DFT results

formula & system & functional & remark & Zr 3d5/2 relative binding energy (substrate line set to zero) [eV] \\
\hline
OH-terminated m-ZrO$_{2}$(001) (7.5 bridging OH nm⁻²) & surface Zr atom (bonded to 6 O, and to O of the adsorbate; 1.0 Å below the adsorbate-free surface's top heavy atom) beside the adsorbed product of the step O-H* + AlMe2(OiPr) → O-AlMe(OiPr)* + CH4, adsorbed at an areal density of 0.93/nm² & HSE06 ΔSCF on r2SCAN+rVV10 geometries & its lab check passed, but had no case like this; the product may have lower forms; less sure for a transition metal in a compound & -0.08 \\